[r²SCAN+rVV10] freestanding Hf₀.₅Zr₀.₅O₂ membrane with (1̄11) faces and 8 cation layers, derived from the monoclinic P21/c polymorph, alternating Hf and Zr planes, in-plane lattice parameters relaxed, as-cut areas used, clean surfaces (remark: not checked against measurements): effective coordination number CN_eff for cation plane 7, starting from the termination with the higher vacuum level = 6.8, effective coordination number CN_eff for cation plane 8, starting from the termination with the higher vacuum level = 5.8
[r²SCAN+rVV10] a free-standing (001) film of 8 cation layers cut from polar orthorhombic (Pca21) HfO2, polar axis c, with 2 × (O replaced by 2 F) on each face per 26 Å² cell, faces named by its polarization as cut (remark: not checked against measurements; the film left that phase as it relaxed, and what it became depends on the search): ECN of cation layer 7 from the P+ surface = 6.8, ECN of cation layer 8 from the P+ surface = 6.9
[r²SCAN+rVV10] free-standing (011) slab of polar orthorhombic (Pca21) ZrO₂ with 8 cation layers, polar axis ∥ c, biaxial strain ε = -3%, uncapped, P+ and P− faces as in the as-cut film (remark: not checked against measurements; the film left that phase as it relaxed, and what it became depends on the search): ECN of cation layer 7 from the P+ surface = 6.7, ECN of cation layer 8 from the P+ surface = 5.8